* Y-doped wurtzite AlN with Y on 33.3% of cation sites, (0001) film at 0% biaxial strain, one quasi-random Al32Y16N48 cell: r2SCAN meta-GGA (remark: the same calculation in r2SCAN+rVV10 missed its lab check) electromechanical coupling kt² 13.0 %
* amorphous phase of Ir65C35, melt-quenched: GGA-PBEsol (remark: some light atoms bonded to each other; a learned potential made the glass) shortest distance from C to the nearest C 1.39 Å, shortest distance from C to the nearest Ir 1.83 Å, shortest distance from Ir to the nearest Ir 2.48 Å
* L12 ScIr3, r2SCAN structure: r2SCAN with spin–orbit coupling + Boltzmann transport with a constant relaxation time (remark: the same calculation in r2SCAN missed its lab check on Hall coefficients for a constant mean free path) ordinary weak-field Hall coefficient at 295 K (negative if electron-like) 1.13 ×10⁻¹⁰ m³/C
* amorphous indium-gallium oxide (1:1 In:Ga), O atom (bonded to 2 In and 1 Ga at 1.81 to 2.21 Å), defect-free, quenched sample 2: HSE06 on r2SCAN geometries (remark: such values missed their lab check; a learned potential made the glass) quadrupole coupling C_Q of ¹⁷O 4.53 MHz
* cleavage of the TaF2Cl2–F bond in gas-phase TaF3Cl2: ωB97M-V//ωB97X-D3(BJ) (remark: not checked against measurements) bond dissociation energy at 0 K 5.65 eV
* the gas-phase dissociation BCl2(PH3)⁺ → BCl(PH3)⁺ + Cl: ωB97M-V//ωB97X-D3(BJ) (remark: not checked against measurements) dissociation energy at 0 K 5.22 eV
* Ru5 cluster adsorbed on monolayer MoS2, unreacted with the surface: r2SCAN+rVV10 (remark: this method missed its lab check) energy of the heaped or upright form less the flat-lying form -1.38 eV
* alpha-quartz silicon(IV) oxide, P_Si–O_i complex, in its lowest form at each charge: r2SCAN meta-GGA (remark: not checked against measurements) lowest principal value of the elastic dipole (positive if it expands the crystal) (charge -1, Fermi level at the valence band top) -2.6 eV, middle principal value of the elastic dipole (positive if it expands the crystal) (charge -1, Fermi level at the valence band top) 6.6 eV, highest principal value of the elastic dipole (positive if it expands the crystal) (charge -1, Fermi level at the valence band top) 8.0 eV
* Co(CO)4 adsorbed on Co/Si-terminated CoSi2(110): rev-vdW-DF2 (remark: this method missed its lab check on binding energies; a pose with a barely broken bond is lower; some starts fell apart, so it may be short-lived) harmonic free energy of adsorption at 10 Pa (200 °C) -0.33 eV, harmonic free energy of adsorption at 10 Pa (300 °C) -0.02 eV, harmonic free energy of adsorption at 10 Pa (400 °C) 0.28 eV
* amorphous indium-gallium oxide (1:2 In:Ga), O atom (bonded to 3 Ga; 2.78 Å from the defect) at an O vacancy (charge +2; the missing O was bonded to 2 In and 1 Ga; nearest metals Ga at 2.1 Å, In at 2.4 Å, In at 2.7 Å, Ga at 3.0 Å and Ga at 3.4 Å): HSE06 on r2SCAN geometries (remark: such values missed their lab check; a learned potential made the glass) quadrupole coupling C_Q of ¹⁷O 6.25 MHz
* dissociation of aqueous [Ni(C2H3N3)(H2O)5]²⁺ into [Ni(C2H2N3)(H2O)5]⁺ and H⁺, ligand, in any protonation state: 1,2,4-triazole: ωB97M-V/SMD//B3LYP-D4 with 12 explicit outer waters (remark: this method missed its lab check; the method's mean absolute error on like measurements is 1.6 log units) pKa at 25 °C 5.2, standard Gibbs energy of reaction at 25 °C 29.4 kJ/mol
* amorphous HfO2 with 6.7 OH per 100 Å² of surface, reaction Hf(NMe2)4 → HfC8H24N4(H)* (in which the surface's O-H bond parts, with what it took from the surface in brackets; Hf(NMe2)4 = tetrakis(dimethylamido)hafnium) at a full inhibitor layer of methanesulfonic acid (bound by MeSO3H + OH* → CH3SO3* + H2O; 4.2 per nm²), less one molecule per cell,, 1.19 nm² cell: HSE06-D3(BJ)//r2SCAN+rVV10 (remark: not checked against measurements; one patch of a glass that a learned potential made; the reference layer relaxed to a lower form) reaction energy (from the separated reactants to the adsorbed products) -1.22 eV
* Mo(110)/TiN(001)/Mo(110) stack (bcc Mo, 6 atomic planes of rocksalt TiN), listed from the bottom up, matched at 7:5:7 surface cells, strained by up to 2.6%, each crystal's close-packed rows turned from the last one's by 9° then 9°: r2SCAN meta-GGA (remark: an idealized interface) net Bader charge per area of the lower Mo 1.0 e/nm², net Bader charge per area of the TiN -2.0 e/nm², net Bader charge per area of the upper Mo 1.0 e/nm²
* Sc-doped m-ZrO2 (P21/c), 6.25 cat% Sc, with 1.56% compensating O vacancies, clamped to the polar phase's (001) plane at +1% biaxial strain, in its own lowest orientation, one quasi-random Zr30Sc2O63 cell: GGA-PBEsol (remark: not checked against measurements) energy relative to the polar Pca21 film -51.0 meV per formula unit
* F-loss channel forming SiF2(NiPr2)⁻ in DEA to gaseous SiF3(NiPr2): PBE0-D3(BJ)//ωB97X-D3(BJ) (remark: not checked against measurements) thermochemical threshold energy at 0 K 5.12 eV
* orthorhombic Rh2Si [Pnma, orthorhombic], (100) surface, outer planes as cut: Rh/Rh/Rh/Rh at depths of 0.0/0.7/1.0/1.7 Å, axes: 5.5 × 3.9 × 7.4 Å: optB88-vdW//rev-vdW-DF2 (remark: not checked against measurements) surface energy (at mid-range chemical potentials) 2.85 J/m2
* initially bare (10-10)-oriented GaN after a surface uptake of 4.1 × 10¹⁴ HF/cm², 0.99 nm² cell: r2SCAN+rVV10 (remark: from a provisional projection) mean ICOHP of the intact back bonds to N before the modification (surface Ga bonded to 1 F of the added atoms) -6.69 eV, mean ICOHP of the intact back bonds to N after the modification (surface Ga bonded to 1 F of the added atoms) -5.61 eV
* W(CO)5⁻ + N2 channel of dissociative attachment to W(CO)5(N2) in the gas phase: r2SCAN-D4//ωB97X-D3(BJ) (remark: not checked against measurements) thermochemical threshold energy at 0 K -1.26 eV
* reaction CH* → C* + H* on Si-terminated TiSi(210) (axes b < c < a): harmonic transition-state theory on RPBE//rev-vdW-DF2 (remark: the surface itself rearranges) log10 of the backward rate constant in s⁻¹ (300 °C, per site at unit coverages) 8.4
* decomposition of adsorbed CH3CO to adsorbed CH3 and adsorbed CO on the Pt(111) surface: rev-vdW-DF2 C-C distance in the transition state (breaking bond) 1.96 Å, magnitude of the transition state's imaginary frequency (rigid slab) 658 cm-1, net Bader charge on the adsorbate in the transition state -0.01 e, zero-point correction to the forward barrier -0.11 eV
* an adlayer of CHC on Si-terminated MnP-type RhSi(011) (axes b < a < c), 1.58 nm² cell: r2SCAN+rVV10//rev-vdW-DF2 (remark: not checked against measurements; the surface itself rearranges; at best metastable in rev-vdW-DF2) mean formation energy per adsorbate (12.6 per nm², against CH4(g) and H2(g)) 4.73 eV
* amorphous Si3N4 with surface densities of 4.3 NH2 and 4.3 NH per nm², reaction [CHO2]* + Mo(CO)6 → [CHO2]Mo(CO)5* + CO at a full inhibitor layer of HCOOH (bound by HCOOH + NH2* → CHO2* + NH3; 4.3 per nm²), less one molecule per cell,, 1.16 nm² cell, gas at 10 Pa: transition-state theory on rev-vdW-DF2//r2SCAN+rVV10 (remark: not checked against measurements; its edge-sharing tetrahedra may be unusually reactive; one patch of a glass that a learned potential made; the slab has a lower form; with estimated vibrations) Arrhenius activation energy of the reaction from the adsorbed state (250 °C) 1.27 eV, log10 of the rate constant of the reaction from the adsorbed state in s⁻¹ (250 °C) 1.1, log10 of the reverse rate constant in s⁻¹ (250 °C) 7.4, log10 of the reaction probability per collision (250 °C) -11.2
* Al(100) surface carrying 25.1 adsorbed oxygen atoms per nm², with no termination before adsorption, 1.27 nm² cell: r2SCAN+rVV10 (remark: a rebuilt layer, which a real surface needn't reach) number of broken back bonds in the cell 68
* bare TiN(100), reaction [C4H7O]* + MoF6 → F* + [C4H7O]MoF5* at a full inhibitor layer of butanal (bound by butanal → C4H7O* + ½ H2; 5.6 per nm²), less one molecule per cell,, 1.78 nm² cell: optB88-vdW//r2SCAN+rVV10 (remark: not checked against measurements) reaction energy (from the separated reactants to the adsorbed products) -2.11 eV